{"formula": "LiRhSSe", "sg": "R3m, no. 160", "xc": "PBEsol+DMFT", "maximum PM-phase persistent d-shell moment [μ_B]": 0.016, "maximum instantaneous local moment of a d shell [μ_B]": 1.161}